{"formula": "C8H5NiS5", "sg": "P21", "xc": "HSE", "calculated bandgap [eV]": 1.36}
{"formula": "monoclinic RaIrCl₆", "sg": "C2/c", "xc": "HSE", "calculated bandgap [eV]": 1.32}
{"formula": "CuHg2GaTe4", "sg": "I-42m", "xc": "HSE", "calculated bandgap [eV]": 0.59}
{"formula": "orthorhombic hafnium(IV) sulfate (Hf(SO₄)₂)", "sg": "Pnma", "xc": "HSE", "calculated bandgap [eV]": 6.23}